Fe2 Li2 Ni1 O5 (space group C2/m, no. 12) by r²SCAN+U -> volume 9 Å³/atom